Simulation summary

LDA run on NbTe4W, freestanding sheet, +1% uniaxial strain along the shortest lattice vector finished: lateral strain ε_lat (in-plane) = -0.261 %
PBEsol run on P, freestanding sheet, +1.6% uniaxial strain along the shortest lattice vector finished: lateral strain ε_lat (in-plane) = -1.680 %
r²SCAN run on PtS4Sn, freestanding sheet, +1% uniaxial strain along the shortest lattice vector finished: lateral strain ε_lat (in-plane) = -0.209 %
PBEsol run on HfSnS4, sheet, +4.5% uniaxial strain along a shortest lattice vector finished: lateral strain ε_lat (in-plane) = -1.169 %
PBEsol run on GeSe, freestanding sheet, +1.6% uniaxial strain along the shortest lattice vector finished: lateral strain ε_lat (in-plane) = -1.072 %
r²SCAN run on MoS3SeW, freestanding sheet, in-plane uniaxial ε = -0.8%, ⊥ shortest lattice translation finished: lateral strain ε_lat (in-plane) = 0.197 %
PBEsol run on MoSe4W, freestanding sheet, in-plane uniaxial ε = +1.5%, ⊥ shortest lattice translation finished: lateral strain ε_lat (in-plane) = -0.272 %
PBEsol run on Ge2SSe, freestanding sheet, +2% uniaxial strain along the shortest lattice vector finished: lateral strain ε_lat (in-plane) = -1.498 %
PBEsol run on Mn4Se3Te, freestanding sheet, +1.5% uniaxial strain along the shortest lattice vector finished: lateral strain ε_lat (in-plane) = -1.238 %
LDA run on AsBi2Sb3Se4Te5, freestanding sheet, +2.4% uniaxial strain along the shortest lattice vector finished: lateral strain ε_lat (in-plane) = -0.613 %
PBE run on MoO3, freestanding sheet, in-plane uniaxial ε = -0.5%, ⊥ shortest lattice translation finished: lateral strain ε_lat (in-plane) = 0.068 %
PBEsol run on MoS4W, freestanding sheet, in-plane uniaxial ε = +3%, ⊥ shortest lattice translation finished: lateral strain ε_lat (in-plane) = -0.593 %
PBEsol run on GeO4Sn, freestanding sheet, +0.8% uniaxial strain along the shortest lattice vector finished: lateral strain ε_lat (in-plane) = -0.203 %
PBE run on MoTe2, sheet, +3% uniaxial strain along a shortest lattice vector finished: lateral strain ε_lat (in-plane) = -0.792 %
PBE run on Br4CdHg, freestanding sheet, in-plane uniaxial ε = +0.8%, ⊥ shortest lattice translation finished: lateral strain ε_lat (in-plane) = -0.367 %
PBE run on VSeTe, sheet, +3% uniaxial strain along a shortest lattice vector finished: lateral strain ε_lat (in-plane) = -1.018 %
PBE run on NbReS6W, freestanding sheet, in-plane uniaxial ε = +1%, ⊥ shortest lattice translation finished: lateral strain ε_lat (in-plane) = -0.231 %
PBE run on BiSb5Te9, freestanding sheet, in-plane uniaxial ε = -2%, ⊥ shortest lattice translation finished: lateral strain ε_lat (in-plane) = 0.525 %
PBEsol run on Hf2SSe3, freestanding sheet, +0.8% uniaxial strain along the shortest lattice vector finished: lateral strain ε_lat (in-plane) = -0.158 %
PBE run on Pb2SSe, sheet, -1% uniaxial strain in its plane, at right angles to a shortest lattice vector finished: lateral strain ε_lat (in-plane) = 0.443 %
PBE run on BiGeSbTe4, freestanding sheet, in-plane uniaxial ε = +4%, ⊥ shortest lattice translation finished: lateral strain ε_lat (in-plane) = -0.714 %
PBE run on SeTe3W2, freestanding sheet, in-plane uniaxial ε = +3%, ⊥ shortest lattice translation finished: lateral strain ε_lat (in-plane) = -0.465 %
PBEsol run on Se4SnZr, freestanding sheet, in-plane uniaxial ε = +2%, ⊥ shortest lattice translation finished: lateral strain ε_lat (in-plane) = -0.367 %
PBEsol run on P2Se3, sheet, +1% uniaxial strain in its plane, at right angles to a shortest lattice vector finished: lateral strain ε_lat (in-plane) = -0.935 %